First-principles data

According to rev-vdW-DF2//r2SCAN+rVV10, the etch step (*Si)SiCl3 + Cl(g) → *Si• + SiCl4(g) (Cl• breaking the last Si-Si back bond; once the site has reacted with 2 Cl2; Ge in place of one of the site's Si neighbours) on Si(100)-(2×1) surface with every surface dimer terminated by one Cl per atom (A = 1.18 nm² per surface cell) (remark: not checked against measurements; includes the strain of a crowded layer; without the halogen atom's spin-orbit coupling) has an adsorption energy of the unreacted molecule (negative = exothermic) of -0.47 eV, a reaction energy from the separated reactants to the separated products of -4.24 eV and a reaction energy to the adsorbed products, referenced to the separated reactants, excluding desorption of -4.55 eV.
According to HSE06-D3(BJ)//r2SCAN+rVV10 with a ωB97M-V cluster correction, the etch step (*O)3Zr(OH) + HCl(g) → (*O)3ZrCl + H2O(g) (HCl replacing OH; Zr in place of the reacting Si atom) on α-cristobalite SiO2(101) with 4.9 single silanols per nm² (1.63 nm² cell) (remark: not checked against measurements; a lower adsorbed state, with the proton already passed, may exist) has an adsorption energy of the pre-reaction complex (negative if exothermic) of -0.36 eV.